1. Li₂MgSiS₄ [I4̄], biaxially strained by -2% in the (001) plane: DFT-HSE06 calculated direct band gap 4.780 eV, strain energy 2.358 meV per atom, average in-plane stress (tensile positive) -0.932 GPa